Calculated properties

According to ωB97M-V//r2SCAN+rVV10, the reaction [C6H5N]H* + AlMe3 → [C6H5N]AlMe2* + CH4 (AlMe3 = trimethylaluminium) at a full inhibitor layer of aniline (bound by aniline + OH* → C6H6N* + H2O; 4.5 per nm²) on amorphous Al2O3 surface bearing 7.2 OH groups per nm² (1.11 nm² surface unit cell) (remark: not checked against measurements; one patch of a glass that a learned potential made; the slab has a lower form) has a transition-state energy relative to the separated reactants of 1.46 eV, an activation energy E_a referenced to the adsorbed state of 1.99 eV, an energy change of reaction from isolated reactants to adsorbed products of 0.17 eV and an overall energy change of reaction from isolated reactants to isolated products of -0.15 eV.

At the ωB97M-V//r2SCAN+rVV10 level, the reaction O-H* + MoOF4 → O-MoOF3* + HF at a full inhibitor layer of (dimethylamino)trimethylsilane (bound by SiMe3(NMe2) + H* → SiC3H9* + C2H7N; 2.8 per nm²) on amorphous SiO2 surface bearing 4.1 OH groups per nm² (1.45 nm² surface unit cell) (remark: not checked against measurements; an unconfirmed saddle; one patch of a glass that a learned potential made; the slab has a lower form) shows a transition-state energy relative to the separated reactants of 0.94 eV, an activation energy E_a referenced to the adsorbed state of 1.44 eV and a change in transition-state energy due to the inhibitor (inhibited − uninhibited, most favorable site on each) of 1.37 eV.